{"compound": "ZrO₂:Ca (Pca2₁, 3.12% cation-site substitution, 1.56% of O sites vacant for charge balance)", "system": "coherent with the (001) plane of the polar phase at -2% biaxial strain, in its own most stable orientation, one SQS supercell (Zr₃₁CaO₆₃)", "method": "HSE06 on r²SCAN+rVV10 geometries", "remark": "not checked against measurements", "energy referenced to the polar Pca21 film [meV per formula unit]": -21.6}
{"compound": "β-Si3N4(0001) with 6.0 NH2 and 6.0 NH per nm²", "system": "etch step (*N)2(*NH)SiF + H2O(g) → (*N)2SiF(OH)···*NH2 (H2O adding across the Si-N back bond (to *NH); biaxially strained by +4%), 1.62 nm² cell", "method": "r²SCAN+rVV10", "remark": "this method missed its lab check on barriers", "ΔE‡ relative to the adsorbed reactants [eV]": 1.46, "saddle-point energy relative to the separated-reactant asymptote [eV]": 1.02, "reverse barrier height [eV]": 0.61}
{"compound": "Zn/Hf co-substituted wurtzite GaN with cation-site fractions of 8.33% Zn and 8.33% Hf", "system": "fully relaxed Ga₄₀Zn₄Hf₄N₄₈ supercell, one special quasi-random structure", "method": "r2SCAN meta-GGA", "remark": "not checked against measurements", "lattice constant a [Å]": 3.227, "c-axis length [Å]": 5.203}
{"compound": "vacant N site near the interface of Si₃N₄ on both polar faces of GaN", "system": "1.5 Å into amorphous Si₃N₄ from interface 1 (Ga face, (0001), of GaN), site bonded to 1 Ga + 2 Si", "method": "HSE06 hybrid DFT", "remark": "one site in one model; the defect moves or rebonds away from this site; this method missed its lab check", "Hubbard U of the defect level, U_eff, with q = 0 as the middle charge state [eV]": -0.54}
{"compound": "CHCCH* → CHC* + CH* on W(110)", "method": "RPBE//rev-vdW-DF2", "remark": "not checked against measurements", "ΔEr (each adsorbed species calculated separately) [eV]": -1.24}
{"compound": "scandium trialuminide", "space_group": "Pm3̄m, No. 221", "system": "Cl bound to the Sc vacancy, Cl uptake from HCl with H₂ evolution, at a site bordered by 12 Al, counting the cost of creating the vacancy by moving one Sc to its elemental phase", "method": "r²SCAN+rVV10 on rescaled r²SCAN geometries", "remark": "not checked against measurements", "solution energy without ZPE correction [eV]": 4.11, "ZPE-corrected solution energy (ZPE from r2SCAN) [eV]": 4.09}
{"compound": "amorphous SiO₂ with 4.1 OH groups/nm²", "system": "C atom (in C8H11O2Si; bonded to H and 2 C; one of 5 alike) of the adsorbed product of the step O-H* + SiPh(OMe)3 → O-SiPh(OMe)2* + MeOH, surface coverage 0.69 nm⁻²", "method": "r²SCAN ΔSCF on r²SCAN+rVV10 geometries", "remark": "not checked against measurements; one small patch, and a learned potential made the glass; the surface is metastable, as it has a lower form; the product may have lower forms", "core-level C 1s binding-energy shift (relative to C bonded to H and 2 C in gaseous SiPh(OMe)3, 1.39 and 1.40 Å from its heavy neighbours) [eV]": -0.26, "initial-state part of the C 1s shift (relative to C bonded to H and 2 C in gaseous SiPh(OMe)3, 1.39 and 1.40 Å from its heavy neighbours) [eV]": 0.35, "final-state (screening) part of the C 1s shift (relative to C bonded to H and 2 C in gaseous SiPh(OMe)3, 1.39 and 1.40 Å from its heavy neighbours) [eV]": -0.61}
{"compound": "bare wurtzite ZnO(101̄0) surface", "system": "surface Zn atom (bonded to 3 O, and to N of the adsorbate; 0.1 Å above the adsorbate-free surface's top heavy atom) beside the adsorbed product of the step SiMe3(NMe2) → SiMe3* + NMe2*, surface coverage 0.75 nm⁻²", "method": "HSE06 ΔSCF on r²SCAN+rVV10 geometries", "remark": "its lab check passed, but had no case like this; its calibration, in a metal, may not carry over; the product may have lower forms", "Zn 2p3/2 core-electron binding energy (CEBE) from the adsorbate-free substrate's vacuum level on a scale anchored to one measured line [eV]": 1026.06}
{"compound": "monoclinic hafnium(IV) oxide", "system": "Al_Hf-v_O associate, charge -1, on the O site with 4 Hf at 2.14 to 2.25 Å, atom: O with 1 Al at 1.85 Å and 2 Hf at 2.03 to 2.13 Å, 1.9 Å from the defect", "method": "PBEsol ΔSCF on r²SCAN geometries", "remark": "such values missed their lab check", "O 1s core-level shift relative to the same site in the perfect crystal [eV]": -0.34, "O 1s binding energy minus its site-averaged value in the defect-free lattice [eV]": -0.57}
{"compound": "C", "space_group": "Fd-3m", "system": "interstitial Mg, neutral", "method": "DFT (PBEsol)", "remark": "from a small supercell, whose images affect the defect strongly", "magnesium–carbon separation for the 4th to 5th closest neighbouring carbon atoms [Å]": 1.82, "radial spring constant between magnesium and the 4th to 5th closest carbon atoms [eV/Å²]": 21.6, "magnesium–carbon separation for the 6th to 7th closest neighbouring carbon atoms [Å]": 1.91, "radial spring constant between magnesium and the 6th to 7th closest carbon atoms [eV/Å²]": 15.0, "magnesium–carbon separation for the 8th to 9th closest neighbouring carbon atoms [Å]": 1.95, "radial spring constant between magnesium and the 8th to 9th closest carbon atoms [eV/Å²]": 12.7}
{"compound": "the gas-phase ligand exchange WF6 + AlH3 → WHF5 + AlH2F", "method": "transition-state theory with Eckart tunneling on PW6B95-D3(BJ)//ωB97X-D3(BJ)", "remark": "not checked against measurements; overstated, as the saddle lies below the reactants; the pair may be trapped as a complex", "log10 of the high-pressure-limit rate constant (cm³ molecule⁻¹ s⁻¹) at 100 °C": -12.5, "log10 of the high-pressure-limit rate constant (cm³ molecule⁻¹ s⁻¹) at 200 °C": -12.5, "log10 of the high-pressure-limit rate constant (cm³ molecule⁻¹ s⁻¹) at 300 °C": -12.4, "log10 of the high-pressure-limit rate constant (cm³ molecule⁻¹ s⁻¹) at 400 °C": -12.3}
{"compound": "4H-carborundum", "system": "As_Si-O_C associate, 4H polytype, charge +1, on the C site with 4 Si at 1.88 to 1.90 Å and the Si site with 4 C at 1.88 to 1.89 Å, atom: O with 3 Si at 1.78 to 1.83 Å, part of the defect", "method": "HSE06 ΔSCF on r²SCAN geometries", "remark": "such values missed their lab check", "O 1s core-level binding energy shift relative to substitutional O on the C site in charge state +2 [eV]": -1.27}
{"compound": "amorphous InGaZnO_x (In/Ga/Zn molar ratio 1/1/4)", "system": "Zn atom (bonded to 3 O; to 4 O without the defect; 1.69 Å from the defect) at an O vacancy (charge 0; the missing O was bonded to 1 In and 3 Zn; nearest metals Zn at 1.5 Å, Zn at 1.7 Å, Zn at 1.8 Å, In at 2.3 Å and Zn at 3.3 Å)", "method": "r2SCAN meta-GGA", "remark": "such values missed their lab check; a learned potential made the glass", "⁶⁷Zn quadrupole coupling constant (C_Q) [MHz]": 13.2, "asymmetry parameter η of the electric field gradient tensor": 0.75}
{"compound": "Mo(PF3)6 adsorbed on Si-terminated tetragonal MoSi2(112)", "method": "rev-vdW-DF2", "change in zero-point vibrational energy (ZPVE) upon adsorption [eV]": 0.02, "adsorbate net charge from Bader charge analysis [e]": -0.11, "adsorption-induced work function shift Δφ for a surface area of 1.65 nm² per adsorbate [eV]": 0.00, "highest adsorbate normal-mode frequency (harmonic approximation) [1/cm]": 910}
{"compound": "Pd₄Ca₄Si₃", "space_group": "C2/c, No. 15", "system": "crystal structure from r²SCAN, cell edges b, c, a in order of increasing length", "method": "PBEsol + Boltzmann transport with a constant mean free path", "remark": "the same calculation in r2SCAN missed its lab check", "1/(e·abs(mean RH)) at 295 K [×10²² cm⁻³]": 3.68, "Hall-effect mobility at 295 K per nm of carrier mean free path [cm2/V·s]": 0.585}
{"compound": "Si(001)-(2×1):H surface, apart from the reacting sites", "system": "reaction SiH3Cl(g) → SiH3* + Cl* (dissociative adsorption) at neighbouring atoms of two dimers in one row (bare Ge and bare Ge), in-plane supercell area 2.36 nm²", "method": "transition-state theory on rev-vdW-DF2//r²SCAN+rVV10", "remark": "r2SCAN+rVV10 missed its lab check on barriers", "log10[k(800 °C)/s⁻¹], starting from the adsorbed state": 11.3, "log10[k(1000 °C)/s⁻¹], starting from the adsorbed state": 11.3}
{"compound": "Y-doped wurtzite AlN with Y on 16.7% of cation sites", "system": "(0001) film, 0% epitaxial strain, one Al₄₀Y₈N₄₈ SQS supercell", "method": "r2SCAN meta-GGA", "remark": "the same calculation in r2SCAN+rVV10 missed its lab check", "ordinary component of the high-frequency dielectric tensor, E ⊥ c": 4.70, "optical dielectric constant along the c-axis": 4.83}
{"compound": "Yb-doped wurtzite AlN with Yb on 8.33% of cation sites", "system": "zero stress, one Al₄₄Yb₄N₄₈ special quasirandom structure (SQS), single-domain", "method": "r²SCAN+rVV10", "remark": "not checked against measurements", "elastic modulus C11 [GPa]": 365, "elastic modulus C12 [GPa]": 142, "elastic modulus C13 [GPa]": 117, "elastic modulus C33 [GPa]": 329, "elastic modulus C44 [GPa]": 112}
{"compound": "third transition state in the aqueous cleavage of the Si-Ge bond of SiH2F-GeH3 (a cluster model of SiGe) by F⁻", "system": "3 further explicit waters, etchant at 1 mol/L, associative path; at this point: Si-Ge breaks", "method": "B3LYP-D4/C-PCM", "internuclear distance of the scissile Si–Ge bond to the leaving group [Å]": 3.015, "imag. freq. (abs. value) [1/cm]": 77}
{"compound": "Pt_5 cluster supported on a MoS₂ monolayer", "system": "most stable configuration found, no reaction with the surface", "method": "rev-vdW-DF2", "remark": "the same calculation in r2SCAN+rVV10 missed its lab check", "cluster binding energy per atom vs. separated adatoms on the surface (positive = bound) [eV]": 0.92, "E_detach (one atom to an isolated adatom) [eV]": 1.17, "ΔE per atom relative to bulk metal [eV]": 1.90, "energy required to break up into separate 3- and 2-atom clusters on the surface [eV]": 2.70}
{"compound": "amorphous InGaZnO₄ with 6.9 OH/nm²", "system": "band of the O-H stretch of hydrogen-bonded OH bonded to In and Zn (one mode per cell), 1.2 nm² per periodic cell", "method": "r²SCAN+rVV10", "remark": "not checked against measurements; one small patch, and a learned potential made the glass", "infrared intensity per cell for polarization perpendicular to the surface [km/mol]": 7.8}
{"compound": "gas-phase ion-pair formation e⁻ + c-Si5H10 → H9Si5⁺ (SMILES [SiH]1[SiH2][SiH2][SiH2][SiH2]1) + H⁻ + e⁻", "system": "parent molecule: cyclopentasilane", "method": "CCSD(T)//ωB97X-D3(BJ)", "remark": "not checked against measurements", "minimum energy thermochemically required for the reaction at 0 K [eV]": 9.69}
{"compound": "amorphous Al₂O₃ with 7.2 OH/nm²", "system": "reaction [C4H9O3P]H* + MoF6 → [C4H9O3P]MoF5* + HF at a full inhibitor layer of butylphosphonic acid (bound by BuPO3H2 + OH* → PC4H10O3* + H2O; 5.4 per nm²), less one molecule per cell,, 1.11 nm² supercell, gas pressure 10 Pa", "method": "transition-state theory on rev-vdW-DF2//r²SCAN+rVV10", "remark": "not checked against measurements; from a constrained structure, not a true saddle; one patch of a glass that a learned potential made; the reference layer relaxed to a lower form; the slab has a lower form; with estimated vibrations", "log10 of net reaction events per site per second at 250 °C, disregarding competing reactions": -2.4, "log10 of net reaction events per site per second at 400 °C, disregarding competing reactions": -2.2, "log10 of net reaction events per site per second at 550 °C, disregarding competing reactions": -2.1}
{"compound": "Σ5 (310)[001] symmetric tilt grain boundary in CsCl-type NiAl", "method": "RPBE", "remark": "not checked against measurements", "σGB (grain boundary energy) [J/m²]": 1.009}